Computed values

[RPBE//rev-vdW-DF2] the reaction RuO2* → RuO* + O* on Ru(0001) precovered with 5.9 N per nm², 1.02 nm² cell (remark: any barrier to entering the layer is left out): ETS − E(gas-phase reactant) = -2.41 eV
[rev-vdW-DF2] splitting of chemisorbed HF into fluorine and hydrogen adatoms on Mo(110) pre-covered by fluorine at 10.7 atoms/nm², A = 1.12 nm² (remark: this method missed its lab check on clean surfaces' barriers; the layer has a lower arrangement that the search missed; the layer rearranges into a higher form than its reference, and a lower one may exist; any barrier to entering the layer is left out): ETS − E(gas-phase reactant) = -0.04 eV
[optB88-vdW//rev-vdW-DF2] reaction Rh(cod)(Cp)* → Rh(cyclo[CH2CH2CHCHCH2CHCHCH])(Cp)* + H* on Rh(111) precovered with 10.2 H per nm², 1.57 nm² cell, cod: 1,5-cyclooctadiene (remark: the same calculation in rev-vdW-DF2 missed its lab check on clean surfaces' barriers; any barrier to entering the layer is left out): ETS − E(gas-phase reactant) = -0.63 eV